- stannite-type Cu2CdSnSe4, substitutional As impurity at the Se site, 1/16 substitution: DFT (r2SCAN) unit-cell edge length a 5.830 Å, lattice parameter c 11.53 Å, mean dopant–neighbour distance over the 4 closest atoms 2.467 Å, volume change per atom -0.247 %
- Zr2GaS4 (P2/m, no. 10): DFT (PBEsol) unit-cell edge length a 6.173 Å, b-axis lattice constant 3.558 Å, lattice parameter c 7.197 Å, theoretical density 3.998 g cm⁻³, average nearest-neighbour interatomic distance 2.601 Å, average bond length from S to its 4 closest atoms 2.646 Å
- rhombohedral BiAlO3, substitutional vanadium impurity at the Al site, 7.14% V doping: B3PW91 (remark: doubtful) calculated max. energy gap near EF 3.182 eV
- Mg5PdAg4(101) (P4/mmm, no. 123), 12.7-Å-thick slab: DFT (PBEsol) work function 3.78 eV